We ran r²SCAN on PBEsol geometries on randomly located nitrogen vacancy defects (V_N) in tantalum(III) nitride (space group P-6m2, no. 187) (c = 5.9/100 per lattice site, or 12% relative to N sites only) and found that its rough share of the projected density of states at the Fermi level (on Ta) is 93 % and its rough share of the projected density of states at the Fermi level (on N) is 7 %.
We ran r²SCAN on PBEsol geometries on the amorphous phase of HfSi2 (liquid-quenched) (remark: a learned potential made the glass) and found that its rough share of the projected density of states at the Fermi level (on Hf) is 69 % and its rough share of the projected density of states at the Fermi level (on Si) is 31 %.
When randomly located zirconium vacancy defects (V_Zr) in zirconium disilicide (space group Cmcm, no. 63) (c = 2.9/100 per lattice site, or 9% relative to Zr sites only) is calculated with r²SCAN on PBEsol geometries, the rough share of the projected density of states at the Fermi level (on Zr) is 62 % and the rough share of the projected density of states at the Fermi level (on Si) is 38 %.
We ran r²SCAN on PBEsol geometries on randomly located yttrium vacancy defects (V_Y) in yttrium monosilicide (space group Cmcm, no. 63) (c = 6.2/100 per lattice site, or 12% relative to Y sites only) and found that its rough share of the projected density of states at the Fermi level (on Y) is 87 % and its rough share of the projected density of states at the Fermi level (on Si) is 13 %.
When anti-site disordering in Ru2Al3 (space group I4/mmm, no. 139) (long-range atomic order 0.50, ordered limit 1, random limit 0) is calculated with r²SCAN on PBEsol geometries (remark: run without spin, though such a defect may be magnetic; a cell changed shape, which a film might not allow), the rough share of the projected density of states at the Fermi level (on Al) is 5 % and the rough share of the projected density of states at the Fermi level (on Ru) is 95 %.
When randomly placed Cu vacancies in CuAl2 (space group I4/mcm) (6.2 per 100 lattice sites, or 19% of the Cu sites) is calculated with r²SCAN on PBEsol geometries, the rough share of the projected density of states at the Fermi level (on Cu) is 49 % and the rough share of the projected density of states at the Fermi level (on Al) is 51 %.
When randomly distributed B interstitials in iridium (space group Fm-3m, no. 225) (N_defects/N_sites = 2.9/100) is calculated with r²SCAN on PBEsol geometries, the rough share of the projected density of states at the Fermi level (on Ir) is 100 % and the rough share of the projected density of states at the Fermi level (on B) is 0.0 %.
We ran r²SCAN on PBEsol geometries on randomly located iridium vacancy defects (V_Ir) in iridium monosilicide (space group Pnma, no. 62) (c = 12.0/100 per lattice site, or 24% relative to Ir sites only) (remark: a cell changed shape, which a film might not allow) and found that its rough share of the projected density of states at the Fermi level (on Si) is 16 % and its rough share of the projected density of states at the Fermi level (on Ir) is 84 %.
When Y randomly substituted for Al in YAl (space group Cmcm, no. 63) (c = 6.2/100 per lattice site, or 12% relative to Al sites only) is calculated with r²SCAN on PBEsol geometries (remark: even the perfect host changes shape in PBEsol, so it may not keep this structure; a cell changed shape, which a film might not allow), the rough share of the projected density of states at the Fermi level (on Y) is 95 % and the rough share of the projected density of states at the Fermi level (on Al) is 5 %.
We ran r²SCAN on PBEsol geometries on C randomly substituted for N in titanium(III) nitride (space group Fm-3m, no. 225) (c = 5.8/100 per lattice site, or 12% relative to N sites only) and found that its rough share of the projected density of states at the Fermi level (on Ti) is 89 %, its rough share of the projected density of states at the Fermi level (on N) is 10 % and its rough share of the projected density of states at the Fermi level (on C) is 1 %.
We ran r²SCAN on PBEsol geometries on randomly placed Pt atoms on Ni sites in NiSi (space group Pnma) (12.0 per 100 lattice sites, or 24% of the Ni sites) and found that its rough share of the projected density of states at the Fermi level (on Ni) is 67 %, its rough share of the projected density of states at the Fermi level (on Si) is 20 % and its rough share of the projected density of states at the Fermi level (on Pt) is 13 %.
When Ir randomly substituted for Al in IrAl (space group Pm-3m, no. 221) (c = 6.1/100 per lattice site, or 12% relative to Al sites only) is calculated with r²SCAN on PBEsol geometries (remark: a cell changed shape, which a film might not allow), the rough share of the projected density of states at the Fermi level (on Ir) is 99 % and the rough share of the projected density of states at the Fermi level (on Al) is 1 %.
We ran r²SCAN on PBEsol geometries on Cu randomly substituted for Al in rhodium aluminide (space group Pm-3m, no. 221) (c = 6.1/100 per lattice site, or 12% relative to Al sites only) and found that its rough share of the projected density of states at the Fermi level (on Rh) is 89 %, its rough share of the projected density of states at the Fermi level (on Al) is 2 % and its rough share of the projected density of states at the Fermi level (on Cu) is 9 %.
We ran r²SCAN on PBEsol geometries on randomly located aluminum vacancy defects (V_Al) in Cu3Al (space group Pmmn, no. 59) (c = 6.2/100 per lattice site, or 25% relative to Al sites only) and found that its rough share of the projected density of states at the Fermi level (on Al) is 8 % and its rough share of the projected density of states at the Fermi level (on Cu) is 92 %.
We ran r²SCAN on PBEsol geometries on randomly distributed C interstitials in titanium (space group P63/mmc, no. 194) (N_defects/N_sites = 3.1/100) and found that its rough share of the projected density of states at the Fermi level (on Ti) is 100 % and its rough share of the projected density of states at the Fermi level (on C) is 0.0 %.
When Mo randomly substituted for Al in Al5Mo (space group R-3c, no. 167) (c = 6.2/100 per lattice site, or 8% relative to Al sites only) is calculated with r²SCAN on PBEsol geometries, the rough share of the projected density of states at the Fermi level (on Al) is 15 % and the rough share of the projected density of states at the Fermi level (on Mo) is 85 %.
When randomly placed Nb vacancies in Al3Nb (space group I4/mmm) (D022 structure, 12.0 per 100 lattice sites, or 48% of the Nb sites) is calculated with r²SCAN on PBEsol geometries (remark: a cell changed shape, which a film might not allow), the rough share of the projected density of states at the Fermi level (on Al) is 40 % and the rough share of the projected density of states at the Fermi level (on Nb) is 60 %.
When Mo randomly substituted for Hf in hafnium(III) nitride (space group Fm-3m, no. 225) (c = 2.9/100 per lattice site, or 6% relative to Hf sites only) is calculated with r²SCAN on PBEsol geometries, the rough share of the projected density of states at the Fermi level (on Hf) is 73 %, the rough share of the projected density of states at the Fermi level (on N) is 17 % and the rough share of the projected density of states at the Fermi level (on Mo) is 10 %.
When anti-site disordering in titanium monoaluminide (space group P4/mmm, no. 123) (long-range atomic order 0.49, ordered limit 1, random limit 0) is calculated with r²SCAN on PBEsol geometries, the rough share of the projected density of states at the Fermi level (on Ti) is 96 % and the rough share of the projected density of states at the Fermi level (on Al) is 4 %.
We ran r²SCAN on PBEsol geometries on anti-site disordering in Al2Ti (space group Cmmm, no. 65) (long-range atomic order 0.74, ordered limit 1, random limit 0) (remark: run without spin, though such a defect may be magnetic) and found that its rough share of the projected density of states at the Fermi level (on Ti) is 90 % and its rough share of the projected density of states at the Fermi level (on Al) is 10 %.
We ran r²SCAN on PBEsol geometries on anti-site disordering in Al5W (space group P6322, no. 182) (long-range atomic order 0.74, ordered limit 1, random limit 0) and found that its rough share of the projected density of states at the Fermi level (on Al) is 28 % and its rough share of the projected density of states at the Fermi level (on W) is 72 %.
We ran r²SCAN on PBEsol geometries on Si randomly substituted for Ru in elemental ruthenium (space group P63/mmc, no. 194) (N_defects/N_sites = 6.2/100) and found that its rough share of the projected density of states at the Fermi level (on Ru) is 100 % and its rough share of the projected density of states at the Fermi level (on Si) is 0.0 %.
We ran r²SCAN on PBEsol geometries on randomly placed C atoms on Si sites in WSi2 (space group I4/mmm) (3.2 per 100 lattice sites, or 5% of the Si sites) (remark: many defects may have changed form on relaxing) and found that its rough share of the projected density of states at the Fermi level (on W) is 76 %, its rough share of the projected density of states at the Fermi level (on Si) is 20 % and its rough share of the projected density of states at the Fermi level (on C) is 4 %.
We ran r²SCAN on PBEsol geometries on V randomly substituted for Si in vanadium disilicide (space group P6222, no. 180) (c = 5.8/100 per lattice site, or 9% relative to Si sites only) and found that its rough share of the projected density of states at the Fermi level (on V) is 94 % and its rough share of the projected density of states at the Fermi level (on Si) is 6 %.